Calculated properties

crystal; space group; expt.; method; result
Hf3Ti2Al3; P6_3/mcm; -; Meep, on r2SCAN; "wire-grid extinction ratio at 365 nm 24.0 dB; wire-grid transmittance at 365 nm 65 %"
hexagonal GaTe; P6_3/mmc; GaTe (C2/m): electronic permittivity 6.2; DFT (r2SCAN); electronic permittivity by r2SCAN 8.32